Simulation summary

According to r2SCAN with semicore states, a Zn atom (bonded to 4 O at 1.93 to 2.16 Å) (the higher in coupling of 2 such) in amorphous In-Ga-Zn oxide (In:Ga:Zn = 2:1:3) (defect-free, quenched sample 6) (remark: such values missed their lab check; a learned potential made the glass) has a quadrupole coupling C_Q of ⁶⁷Zn of 23.1 MHz.